| formula | space group | method | min. optical phonon freq. at Γ (imag. as negative) [1/cm] |
|---|---|---|---|
| rhombohedral Pb$_4$SnSe$_2$Te$_3$ | R3m | DFT (PBEsol) | 32.20 |
| trigonal PbGe$_4$Si | P3m1 | MACE-MPA-0 (machine-learned potential) | 42.39 |